When tetragonal BaO<sub>6</sub>PbTi<sub>2</sub> (I4mm, #107) is calculated with DFT-PBE (remark: doubtful: the cell and its end members may not have kept one structure), the energy of mixing from PbTiO3 and BaTiO3 in the P4mm structure is 0.449 meV/atom.

When Ba3PbTi4O12 (I4mm) is calculated with PBE0 (remark: doubtful: it includes the strain energy of another functional's geometry), the energy of mixing from PbTiO3 and BaTiO3 in the P4mm structure is 2.711 meV/atom.